Simulation summary

At the HISS level, O_i defect in amorphous In-Ga-Zn oxide, cation ratio In:Ga:Zn = 1:3:2 (site relaxing to an O–O peroxide dimer in the 0 charge state, with neighbors Ga at 1.87 Å and Zn at 2.03 Å on one end, Zn at 2.13 Å and In at 2.20 Å on the other) (remark: a learned potential made the glass; not checked against measurements, and a related check on crystals missed; a single hole may be bound too weakly; one site in one model; includes a lasting rearrangement of the glass) shows a trap depth Ec − Et (0/-1) of 1.05 eV and a trap level Et − Ev (0/-1) of 2.72 eV.
At the RPBE on rescaled rev-vdW-DF2 geometries level, Cu in place of one Si atom 5.4 Å below the Sc-terminated ScSi(010) surface (axes c < a < b) (remark: the same calculation in rev-vdW-DF2 missed its lab check on pure metals; run without spin, though it may be magnetic) shows a substitutional energy of Cu at the Si site (μ_Cu and μ_Si from the pure solids) of 1.13 eV.
At the ωB97X-D3(BJ) level, the gas-phase protolysis Ru(EtCp)2 + CH3OH → Ru(CH3O)(EtCp) + EtCpH (EtCpH: 1-ethylcyclopentadiene) shows a length of the newly formed Ru–O bond in the first product of 1.86 Å, a Mayer's bond order for the new ruthenium-oxygen bond in the first-listed product of 0.78, a Hirshfeld partial charge on the Ru atom of the first product of 0.34 e, an interatomic distance R(H-C) of the newly created bond in the second product of 1.11 Å and a Mayer bond order of the new H-C bond in the second product of 0.92.
At the r2SCAN+rVV10 level, the etch step COF2(g) → COF (on 1 O) + F (on 1 Ti) (COF2 breaking its C-F bond) on bare rutile TiO2(110) (1.15 nm² cell) (remark: sensitive to the slab's thickness) shows a F-C separation at the saddle point (bond broken in the reaction) of 1.53 Å and a ν_imag of the transition state (lower bound) of 362 cm^-1.
According to ωB97M-V//r2SCAN+rVV10, the reaction Sc(OCH3)3* → Sc vacancy + Sc(OCH3)3(g) at a top Sc atom (originally bonded to 5 F) on ScF3(100) (5-fold-coordinated site) (1.62 nm^2 surface supercell) (remark: not checked against measurements; a state may be metastable; the vacancy's form may be peculiar to r2SCAN+rVV10) has an energy to desorb the etch product of 5.47 eV.
According to DFT (r2SCAN), an O atom (neighbours Ga at 1.92 Å (which has 4 O), Zn at 1.96 Å (4 O), Zn at 2.07 Å (4 O), Zn at 2.08 Å (4 O); 2.9 Å from the defect) at an O vacancy (charge +2; the missing O was bonded to 2 In and 2 Zn; nearest metals In at 2.4 Å, Zn at 2.4 Å, In at 2.4 Å, Zn at 2.5 Å and Zn at 3.2 Å) in amorphous InGaZnO4 (cooled at 270 K/ps) (remark: such values missed their lab check; a learned potential made the glass) has a nuclear quadrupole coupling constant C_Q of ¹⁷O of -3.17 MHz and an asymmetry parameter η of the electric field gradient tensor of 0.53.
At the hybrid DFT (HSE06) level, the Σ75 (7-51)[11-2] symmetric tilt grain boundary in rock-salt MgO (remark: from thin grains and few k-points, so it can be tenths of an eV off; the two grains' band edges are offset, which narrows the gap) shows a computed electronic band gap of 5.22 eV, an EHO − E_VBM(bulk) of 0.29 eV and a lowest unoccupied level relative to the bulk conduction band minimum of -0.95 eV.
At the scalar-relativistic r2SCAN level, an isolated pair of neutral P and Bi atoms (lowest electronic state found, head-on collision, by centre-of-mass energy) (remark: not checked against measurements; lacks spin-orbit coupling, which matters here) shows a distance of closest approach at 1 eV of 1.834 Å, a distance of closest approach at 3 eV of 1.763 Å, a distance of closest approach at 10 eV of 1.611 Å, a distance of closest approach at 30 eV of 1.395 Å and a distance of closest approach at 100 eV of 1.104 Å.
According to transition-state theory on r2SCAN+rVV10, the reaction aniline → NHPh* + H* (by N-H scission, opening one of the surface's Si-Ge bonds) on dimerized (100) face of Si0.5Ge0.5 (2×1 reconstruction, every dimer atom singly H-terminated) (10 Pa gas pressure, 1.22 nm² cell) (remark: this method missed its lab check on sticking probabilities; one random arrangement of the alloy) has an Arrhenius activation energy of the surface reaction starting from the adsorbed state at 250 °C of 0.91 eV, a log10 A (s⁻¹), reaction from the adsorbed state, 250 °C of 11.2, a decadic logarithm of the rate coefficient in s⁻¹ for reaction out of the adsorbed state at 250 °C of 2.5, a log10(k_−1/s⁻¹) for the reverse step at 250 °C of 1.9 and a log10 of the site-normalised forward rate (s⁻¹) at 250 °C, reverse step neglected of -6.5.
At the r2SCAN ΔSCF level, a Sb-on-In substitution in zinc blende InP (charge +2, atom: P with 1 Sb at 2.52 Å and 3 In at 2.63 Å, 2.5 Å from the defect) (remark: such values missed their lab check, which had only other elements; one k-point can split like atoms by about 0.3 eV) shows a binding-energy shift of the P 2p photoemission peak from its position in the defect-free material of 1.15 eV, a P 2p initial-state CLS vs. defect-free bulk of 1.24 eV and a final-state relaxation contribution to the P 2p BE shift from the perfect-lattice value of -0.09 eV.
At the HSE06 ΔSCF on r2SCAN geometries level, a pair made of a Si-on-Al substitution and a C-on-Al substitution in sapphire (Al2O3) (charge +2, atom: Si with 6 O at 1.78 to 1.86 Å, part of the defect) (remark: such values missed their lab check; the frozen core may make Si's shifts 10 to 20% too large) shows a Si 2p core-level shift with respect to Si_Al in the +1 charge state of -0.28 eV.
At the r2SCAN+rVV10 level, Al-doped polar orthorhombic HfO2 (Pca2₁) with Al on 12.5% of cation sites and charge-compensating vacancies on 3.12% of O sites (one Hf28Al4O62 quasi-random supercell as a single-domain (111) film, equibiaxial strain of 0%, Voigt axes set with 1 on the long axis and 3 on the polarization vector counted from the fluorite structure) (remark: not checked against measurements; a more distorted form of the stress-free polar phase is lower) shows an elastic constant C44 of 86 GPa, an elastic constant C55 of 52 GPa and an elastic constant C66 of 103 GPa.